Computed values

compound, space group, case, method, density of states within about 0.4 eV of the Fermi energy [states/eV per atom]
Sr2Rh3Sn, R-3m, "Na substituting for Sr, 1 in 8", r²SCAN, 0.602
Ga3In3S8, Imm2, -, r²SCAN, 0.271